Within HSE06 on r²SCAN geometries, Mg_i in amorphous Al2O3 (net charge +2, mean of the cells) (remark: not checked against measurements; a learned potential made the glass; a lower path may be missing) is found to have a barrier to migrate 10 Å from its lowest site of 2.86 eV. Al_i in amorphous TiSi2O6 (net charge +3, mean of the cells) was studied in DFT-r2SCAN (remark: not checked against measurements; a learned potential made the glass), where its barrier to migrate 10 Å from its lowest site equals 3.08 eV. Within DFT-r2SCAN, Co_i in amorphous Si3N4 (net charge 0, mean of the cells) (remark: not checked against measurements; a learned potential made the glass; charge or spin leaves the guest in some cells; the guest binds to a flaw of the glass in some cells; an electronic state is unsure; a lower path may be missing) is found to have a barrier to migrate 10 Å from its lowest site of 2.69 eV. an extra Rh atom in amorphous HfSiO4 (charge +1, mean over cells) was studied in r²SCAN+rVV10 on r²SCAN geometries (remark: not checked against measurements; a learned potential made the glass), where its barrier to migrate 10 Å from its lowest site equals 1.17 eV. Within r²SCAN+rVV10 on r²SCAN geometries, an extra Ga atom in amorphous Si2N2O (charge +1, mean over cells) (remark: not checked against measurements; a learned potential made the glass; the guest binds to a flaw of the glass in some cells) is found to have a barrier to migrate 10 Å from its lowest site of 2.94 eV. Within DFT-r2SCAN, an extra Cu atom in amorphous ZnSnO3 (charge +1, mean over cells) (remark: not checked against measurements; a learned potential made the glass) is found to have a barrier to migrate 10 Å from its lowest site of 1.47 eV. an extra Ca atom in organosilicate glass (SiCOH) with one methyl group to three Si (charge +2, mean over cells) was studied in DFT-r2SCAN (remark: not checked against measurements; the glass is a bond-switching model), where its barrier to migrate 10 Å from its lowest site equals 1.25 eV. Within PBEsol on r²SCAN geometries, an extra Mg atom in amorphous MgAl2O4 (charge +2, mean over cells) (remark: not checked against measurements; a learned potential made the glass) is found to have a barrier to migrate 10 Å from its lowest site of 1.80 eV. Mo_i in amorphous Nb2O5 (net charge +6, mean of the cells) was studied in r²SCAN+rVV10 on r²SCAN geometries (remark: not checked against measurements; a learned potential made the glass; a saddle is unconfirmed; a lower path may be missing), where its barrier to migrate 10 Å from its lowest site equals 4.30 eV. an extra Mg atom in amorphous sp²-bonded BN (net charge 0, mean of the cells) was studied in PBEsol on r²SCAN geometries (remark: not checked against measurements; the glass is a bond-switching model; may be too low, as a lower state was found), where its barrier to migrate 10 Å from its lowest site equals 2.40 eV. Within HSE06 on r²SCAN geometries, Cd_i in amorphous Al2O3 (net charge +2, mean of the cells) (remark: not checked against measurements; a learned potential made the glass; a lower path may be missing) is found to have a barrier to migrate 10 Å from its lowest site of 3.35 eV. an extra Rh atom in fluorosilicate glass (SiOF) with 7% F (net charge 0, mean of the cells) was studied in DFT-r2SCAN (remark: not checked against measurements; the glass is a bond-switching model), where its barrier to migrate 10 Å from its lowest site equals 0.83 eV. Within HSE06 on r²SCAN geometries, an extra Cu atom in hydrogenated amorphous silicon nitride (SiN:H) with 20% H (charge 0, mean over cells) (remark: not checked against measurements; the glass is a bond-switching model; charge or spin leaves the guest in some cells; the guest binds to a flaw of the glass in some cells) is found to have a barrier to migrate 10 Å from its lowest site of 1.44 eV. Within DFT-r2SCAN, Ca interstitial in amorphous SiBCN with an H content of 8% (net charge 0, mean of the cells) (remark: not checked against measurements; the glass is a bond-switching model; the guest binds to a flaw of the glass in some cells; a lower path may be missing) is found to have a barrier to migrate 10 Å from its lowest site of 2.61 eV. Within DD-PBE0 on r²SCAN geometries, an extra Mo atom in amorphous TiO2 (charge +6, mean over cells) (remark: not checked against measurements; a learned potential made the glass; a saddle is unconfirmed; a lower path may be missing) is found to have a barrier to migrate 10 Å from its lowest site of 5.91 eV. Within DD-PBE0 on r²SCAN geometries, one Na interstitial in carbon-doped oxide (SiCOH) with one in four bridges being CH2 (net charge 0, mean of the cells) (remark: not checked against measurements; the glass is a bond-switching model; charge or spin leaves the guest in some cells; an electronic state is unsure) is found to have a barrier to migrate 10 Å from its lowest site of 0.59 eV.